Calculated properties

Within r2SCAN+rVV10 with spin–orbit coupling, freestanding 2H-WS2 monolayer with one W vacancy (remark: such values missed their lab check) is found to have a transition level above valence band (-1/-2) of 1.92 eV, a transition level below conduction band (-1/-2) of -0.21 eV and a transition level relative to the vacuum level (-1/-2) of -3.80 eV. Mg on Sn's site in free-standing monolayer 1T-SnS2 was studied in HSE06 (remark: one charge is never the lowest in HSE06 (negative U); such values missed their lab check), where its transition level above valence band (0/-1) equals 2.11 eV, its transition level below conduction band (0/-1) equals 0.42 eV, its transition level relative to the vacuum level (0/-1) equals -5.33 eV, its transition level above valence band (-1/-2) equals 1.56 eV, its transition level below conduction band (-1/-2) equals 0.96 eV and its transition level relative to the vacuum level (-1/-2) equals -5.88 eV.